Compound  Symmetry  Functional  Remark  Result  lab value
Li4 Mn3 Ni3 O10  P1̄  r2SCAN+rVV10  -  net magnetization 0.35 μB/atom  -
O6 Pa1 Ra2 Y1  R3̄  r2SCAN meta-GGA  -  density ρ 8.32 g/cc; atomization energy per atom 6.63 eV/atom  -
F8 Hg1 Lu2  Ama2  HSE06 hybrid DFT  -  computed smallest direct band-gap energy E_g,dir 6.04 eV; computed band gap including spin-orbit coupling 5.10 eV; density ρ 6.45 g/cc; energy relative to competing phases 14 meV/atom  -
C15 F2 Tl2  P1  r2SCAN+rVV10  -  density ρ 4.63 g/cc; energy relative to competing phases 29 meV/atom; atomization energy per atom 6.80 eV/atom  -
lithium metaborate  P2₁2₁2₁  r2SCAN meta-GGA  -  density ρ 2.19 g/cc; energy relative to competing phases 22 meV/atom; atomization energy per atom 5.90 eV/atom  LiBO2 (phase not stated): density 2.18 g/cm³ (298 K, monoclinic)
Ba1 Co1 Mn1 O1 Se2  P2₁/m  HSE06 hybrid DFT  -  computed smallest direct band-gap energy E_g,dir 3.35 eV  -
Ba3 Bi2 Ca3 Tl1  P6̄2m  r2SCAN+rVV10  -  maximum local magnetic moment 0.07 μ_B; saturation magnetic polarisation J_s 0.03 T; spin polarization ratio at the Fermi energy (absolute value) 94 %; energy of the lowest non-ferromagnetic order relative to the ferromagnetic state 17 meV per magnetic atom  -
As2 Hg1 Sn1  I4̄2d  DFT (PBE)  -  volume 29.7 Å3/atom  -
La1 O12 Sb5  R3̄m  r2SCAN meta-GGA  -  density ρ 6.12 g/cc; energy relative to competing phases -21 meV/atom; atomization energy per atom 4.70 eV/atom  -
Hf2 N3 Na1  Cmc2₁  HSE06 hybrid DFT  -  computed smallest direct band-gap energy E_g,dir 4.12 eV  -
F6 K2 Mg1 Mn1  P4/mmm  r2SCAN+U  -  density ρ 3.28 g/cc; energy relative to competing phases 10 meV/atom  -
B2 VRu  Pm-3m  r2SCAN meta-GGA  -  maximum local magnetic moment 0.93 μ_B; saturation magnetic polarisation J_s 0.35 T; spin polarization ratio at the Fermi energy (absolute value) 70 %  -
Co1 O4 Re1  Cmmm  r2SCAN+U+rVV10  -  density ρ 8.01 g/cc; energy relative to competing phases 6 meV/atom  -
Al3 Fe1 O6  R3̄  r2SCAN+U  the magnetic order is undecided  maximum local magnetic moment 3.94 μ_B; saturation magnetic polarisation J_s 0.65 T; energy of the lowest non-ferromagnetic order relative to the ferromagnetic state 0.0 meV per magnetic atom  -
Cd1 Cr1 O7 S1  P1̄  r2SCAN meta-GGA  -  density ρ 2.92 g/cc; atomization energy per atom 4.30 eV/atom  -
Na1 O4 Pt2  P1̄  r2SCAN+rVV10  -  net magnetization 0.00 μB/atom  -